formula	system	method	remark	thermochemical threshold energy at 0 K [eV]
gas-phase dissociative ionization e⁻ + GeH3Et → GeH2Et⁺ + H + 2 e⁻	-	CCSD(T)//ωB97X-D3(BJ)	not checked against measurements	10.83
gas-phase dissociative ionization e⁻ + AlMe(OH)2 → AlMe(OH)⁺ + OH + 2 e⁻	-	ωB97M-V//ωB97X-D3(BJ)	not checked against measurements	12.04
dissociative electron attachment to gas-phase WH$_2$Cl$_2$ yielding Cl⁻ and WH$_2$Cl	-	PBE0-D3(BJ)//ωB97X-D3(BJ)	not checked against measurements	0.92
gas-phase ion-pair formation e⁻ + BMeI → BMe⁺ + I⁻ + e⁻	-	PBE0-D3(BJ)//ωB97X-D3(BJ)	not checked against measurements	8.37
electron-impact fragmentation of IrCl(PF₃)₂ gas into the cation Ir(PF₃)₂⁺ and the atomic anion Cl⁻	-	B2GP-PLYP-D3(BJ)//ωB97X-D3(BJ)	not checked against measurements	8.54
reaction Rh(CO)(g) + e⁻ → Rh⁻(g) + CO⁺(g) + e⁻	-	CCSD(T)//ωB97X-D3(BJ)	not checked against measurements; an atom's spin-orbit lowering may be too small	15.00
dissociative electron attachment to gas-phase CF$_2$Cl yielding Cl⁻ and CF$_2$	-	PBE0-D3(BJ)//ωB97X-D3(BJ)	not checked against measurements	-1.13
gas-phase dissociative ionization e⁻ + SiMe3F → SiMe2F + CH3⁺ + 2 e⁻	-	ωB97M-V//ωB97X-D3(BJ)	not checked against measurements	13.86
gas-phase dissociative electron attachment e⁻ + Zn(NMe2) → Zn + NMe2⁻	-	r²SCAN-D4//ωB97X-D3(BJ)	not checked against measurements	0.03
dissociative attachment process e + RuOBr$_4$ → O + RuBr$_4$⁻ in the gas phase	-	ωB97M-V//ωB97X-D3(BJ)	not checked against measurements; unsure, as CCSD(T) disagrees; a ground state's spin is unsure	-1.06
gas-phase ion-pair formation e⁻ + i-C3F7 → CF3CF⁻ + CF3⁺ + e⁻	parent molecule: heptafluoroisopropyl radical	r²SCAN-D4//ωB97X-D3(BJ)	not checked against measurements	10.94
gas-phase formation of a rearranged NiPr$_2$⁺ ion via e⁻ + GeH$_3$(NiPr$_2$) → GeH$_3$ + NiPr$_2$⁺ + 2e⁻	-	r²SCAN-D4//ωB97X-D3(BJ)	not checked against measurements	7.88
the gas-phase dissociative ionization e⁻ + V(NMe2)2 → V(NMe2)⁺ + NMe2 + 2 e⁻	-	PBE0-D3(BJ)//ωB97X-D3(BJ)	not checked against measurements	9.24
dissociative ionization of gaseous SO$_2$F$_2$ into SO$_2$F + F⁺ + 2 e⁻ by electron impact	-	ωB97M-V//ωB97X-D3(BJ)	not checked against measurements	21.95
gas-phase dissociative electron attachment e⁻ + GeCl3(acac) → GeCl3⁻ + acac	acac: acetylacetonato	r²SCAN-D4//ωB97X-D3(BJ)	not checked against measurements	-0.86
gas-phase dissociative electron attachment e⁻ + CH3C≡CH → C2H + CH3⁻	parent molecule: propyne	ωB97M-V//ωB97X-D3(BJ)	not checked against measurements	5.53